DFT results

| Formula | Space group | System | Functional | Remark | Result |
|---|---|---|---|---|---|
| α-quartz O2Si | - | nearest-neighbor K_i–C_O pair, charge +1, C1 symmetry, local vibrational mode: the only one, an asymmetric Si-C-Si stretch, in a phonon gap | DFT-r2SCAN | its lab check passed, but had no case like this | harmonic wavenumber 1024 cm-1 |
| diamond cubic Si | - | O_i, charge 0, C2 symmetry, local vibrational mode: the highest of 2, an asymmetric Si-O-Si stretch | HSE06 at r²SCAN's lattice | - | harmonic wavenumber (64-site cell, one k-point) 1148 cm-1 |
| α-Al2O3 | R-3c | Zn on Al's site next to interstitial H, charge 0, C1 symmetry, local vibrational mode: the 3rd highest of 3, a bend or wag of H across its bond to O | DFT-r2SCAN | - | harmonic wavenumber 1030 cm-1; harmonic wavenumber (¹⁸O in place of ¹⁶O at an O 0.99 Å from the defect's H) 1026 cm-1 |
| HfO2 | Pca2_1 | H_i, charge +1, C1 symmetry, local vibrational mode: the 3rd highest of 3, a bend or wag of H across its bond to O | PBEsol at r²SCAN's lattice | may lie within the host's longitudinal optical band | harmonic wavenumber 804 cm-1 |
| NH2/NH-terminated β-Si3N4(0001) (6.0 NH2 nm⁻², 6.0 NH nm⁻²) | - | band of the Si-N stretch of NH2 bonded to Si (mixed with the bend of NH bonded to two Si; motion of the slab's own bonds; one mode per cell) at the reacting site after the step N-H* + SiMe2(NMe2)2 → N-SiMe2(NMe2)* + HNMe2, 1.5 nm² supercell | r²SCAN+rVV10 | such values missed their lab check in r2SCAN+rVV10; the product may have lower forms | harmonic wavenumber 858 cm-1 |
| diamond-cubic Ge | Fd-3m | Si on Ge's site next to interstitial H, at the measured lattice, charge +1, C3v symmetry, local vibrational mode: the 2nd highest of 4, 2-fold degenerate | RPBE | - | harmonic wavenumber (64-site cell, one k-point) 410 cm-1 |